Computed values

We ran LDA on Au<sub>2</sub>N<sub>4</sub>TeSe (No. 2) (P-1 order with 100% unlike pairs) (remark: doubtful: it includes the strain energy of another functional's geometry) and found that its E − E(P1 ordering) is 1.647 meV/atom.
When Y<sub>2</sub>CBrCl (No. 8) (R3m order) is calculated with HSE06+D3, the E − E(P1 ordering) is 1.508 meV/atom.
When the zinc indium gallium germanide Zn<sub>2</sub>In<sub>2</sub>GaGe (No. 2) (P-1 order with 33% unlike pairs) is calculated with SOGGA (remark: doubtful: it includes the strain energy of another functional's geometry), the E − E(P1 ordering) is 1.094 meV/atom.
When Cs<sub>2</sub>H<sub>2</sub>SSe (No. 2) (P-1 order with 100% unlike pairs) is calculated with r²SCAN (remark: doubtful: this method may have relaxed the cell to another structure than the given one), the E − E(P1 ordering) is -1.166 meV/atom.
When GaNaCl<sub>3</sub>Br (No. 8) (Cm order with 50% unlike pairs) is calculated with MACE-MPA-0 (machine-learned potential) (remark: doubtful: a label or description may not fit the structure that was computed), the E − E(P1 ordering) is -0.007 meV/atom.
When SnCd<sub>2</sub>Se<sub>3</sub>S (No. 8) (Cm order with 67% unlike pairs) is calculated with GGA-PBEsol, the E − E(P1 ordering) is 8.115 meV/atom.